Computed values

According to r2SCAN+rVV10, Im-3m Li(110) on Pm-3m FeCo(110), lattice match 2 has a work of separation of 2.16 J/m², a shortest distance across of 2.48 Å and a contact potential of -1.74 eV.
According to r2SCAN+rVV10, P4₂/nmc ZrO₂(100) on Pnnm PtO₂(100), lattice match 2 has a work of separation of 2.21 J/m², a shortest distance across of 1.98 Å and an interface dipole of -2.83 eV.
At the r2SCAN+rVV10 level, P4mm PbTiO₃(100) on Pm-3m LaAlO₃(110) shows a work of separation of 1.86 J/m², a shortest distance across of 1.91 Å and an interface dipole of -0.0662 eV.
According to r2SCAN+rVV10, I4/mmm Bi₂O₂Te(112) on P4₂/m La₂Pd₂O₅(100) has a work of separation of 1.38 J/m², a shortest distance across of 2.17 Å and an interface dipole of 0.682 eV.
At the r2SCAN+rVV10 level, Pm-3m PrMg(100) on Pnma TiSi(110) shows a work of separation of 2.53 J/m², a shortest distance across of 2.80 Å and a contact potential of -1.37 eV.
At the r2SCAN+rVV10 level, I4₁/amd ScPO₄(100) on P4₂/mnm TiO₂(110) shows a work of separation of 0.441 J/m², a shortest distance across of 2.10 Å and an interface dipole of -0.429 eV.
According to r2SCAN+rVV10, P6₃/mmc Mg(0001) on P6₃mc GaN(11-20), lattice match 4 (remark: this method failed a lab check: work of separation) has a work of separation of 1.58 J/m².
According to r2SCAN+rVV10, F-43m ZnTe(110) on P21/c BaO2H2(001) has a work of separation of 0.422 J/m², a shortest distance across of 1.92 Å and an interface dipole of 1.40 eV.
According to r2SCAN+rVV10, Fm-3m NaH(100) on I-4 Cu₂ZnSnS₄(001) has a work of separation of 0.799 J/m² and a shortest distance across of 1.61 Å.
According to r2SCAN+rVV10, R-3m Y₂C(0001) on R-3c RhF₃(0001) (remark: this method failed a lab check: work of separation) has a work of separation of 6.63 J/m².
At the r2SCAN+rVV10 level, Fm-3m Pt(111) on P63mc CdS(0001)A (remark: this method failed a lab check: work of separation) shows a work of separation of 2.01 J/m².
According to r2SCAN+rVV10, Fm-3m CsH(110) on P31c Si₃N₄(10-10) has a work of separation of 2.16 J/m², a shortest distance across of 1.50 Å and an interface dipole of -3.05 eV.